At the r2SCAN level, an O atom (bonded to 1 In and 2 Ga; to 2 In and 1 Ga without the defect; 3.05 Å from the defect) at interstitial H (charge -1; as a hydroxyl; nearest metals In at 2.5 Å, Ga at 2.5 Å, Ga at 2.6 Å, Zn at 2.6 Å and In at 3.1 Å) in a-InGaZnO₄ (low density, 5.53 g/cc) (remark: not checked against measurements; a learned potential made the glass; metals trap two of the electrons, and in HSE06 such forms are almost never as stable as charge +1; includes a lasting rearrangement of the glass; without the cell's charged background, about 0.2 eV higher per unit of positive charge; with the core hole its sign may differ) shows an O 1s binding energy shift in the initial-state approximation, relative to the O mean in the pristine film of 0.62 eV and an O 1s BE shift (initial state only, same atom, defective minus pristine) of 1.05 eV.